{"formula": "α-quartz SiO2", "case": "Zr_{Si}-As_{Si} associate, q = 0, S = 1/2, approximately C1 symmetry", "xc": "PBEsol on HSE06 geometries", "remark": "this charge is never the stable one", "total spin population on the As atoms [electrons]": 0.40, "total spin population on the O atoms [electrons]": 0.57, "total spin population on the Si atoms [electrons]": 0.02, "total spin population on the Zr atoms [electrons]": 0.00}